The Zn impurity on the (100) surface of Cu [Fm-3m, No. 225] (unreconstructed vicinal (9 -1 1) surface, steps along [011], terrace width 11.4 Å, one Zn per 7.6 Å of step length, Zn adatom at a terrace site) was studied in DFT (PBEsol), where its height above the unrelaxed terrace equals 1.65 Å and its shortest Zn-Cu distance equals 2.45 Å.
Within DD-PBE0 on HSE06 geometries, an yttrium dopant on an aluminum site complexed with a vacant aluminum site in wurtzite AlN [P6_3mc, No. 186] (charge -2, spin 1/2, about Cs symmetry, nucleus: N with 3 Al at 1.81 to 2.06 Å and 1 Y at 2.17 Å, 2.91 Å from the atom with the most spin) is found to have an isotropic ¹⁴N hyperfine coupling a of 6.41 MHz, an axial ¹⁴N hyperfine coupling b (A∥ = a + 2b) of 2.50 MHz, a quadrupole coupling eQVzz/h of ¹⁴N of -1.08 MHz and a net spin on the atom (in its Voronoi cell) of 0.047 electrons.
An I atom (in I3Ti; bonded to Ti, and to Co of the surface) of reacted TiI4 (split into I3Ti (on Co and Si) and I (on Co and Si)) on clean Si-Co-Si trilayer-terminated CoSi2(111) (θ = 0.91 nm⁻²) was studied in RPBE ΔSCF on r2SCAN+rVV10 geometries (remark: its lab check passed, but had no case like this; other products may be lower), where its core-level I 3d5/2 binding energy (from the Fermi level, calibrated to one measured line) equals 619.68 eV.
Within r2SCAN on r2SCAN+rVV10 geometries, one Ne atom in amorphous Y2Si2O7 (at one cell's bottleneck, in a ring of 2 Y, 2 Si and 4 O atoms, centred 1.51 Å from the nearest atom of the undisturbed glass, closest contact Ne to O 2.22 Å) (remark: not checked against measurements; a learned potential made the glass; bonds of the glass change) is found to have a barrier to permeation (highest point of the easiest path through the glass, relative to the free gas) of 2.07 eV and a barrier to diffusion (highest point of the easiest path through the glass, relative to the lowest site) of 1.97 eV.